Computed values

Within PBEsol ΔSCF on r2SCAN+rVV10 geometries, a surface Ir atom (bonded to 9 Ir, and to Cl of the adsorbate; level with the adsorbate-free surface's top heavy atom; one of 6 alike) beside the adsorbed product of the step MoCl4* → MoCl3* + Cl* (earlier: MoCl5 dissociates at its bond to Cl) on Ir(111) (clean surface) (θ = 0.98 nm⁻²) (remark: its lab check passed, but had no case like this; the product may have lower forms) is found to have a core-level Ir 4f7/2 binding energy (from the Fermi level, calibrated to one measured line) of 60.52 eV and a core-level Ir 4f7/2 binding-energy shift (relative to the substrate's own line) of -0.29 eV.